First-principles data

BeCd2Zn5Se8 (R3m) | DFT (PBEsol) | θD^el 251.6 K
K2AuAgS2 (C2/m) | EV93 | electron effective mass 0.52 m_0